Q: What does rev-vdW-DF2 give for CuCp adsorbed on Al/Cu-terminated η2-CuAl(001) (axes b < c < a)?
A: The shortest bond from adsorbate Cu to surface Cu is 2.53 Å, the d(Cu_ads–Al_surf), shortest is 2.55 Å, the longest copper-carbon bond length in the adsorbate is 2.28 Å and the r_max(C–C), adsorbate-internal bonds is 1.43 Å.